First-principles data

When CsMgAuSeS (C2/m) is calculated with PBE0 (remark: doubtful: it includes the strain energy of another functional's geometry), the CsMgAuS2–CsMgAuSe2 mixing energy (Cmme endmembers as reference) is 1.969 meV/atom.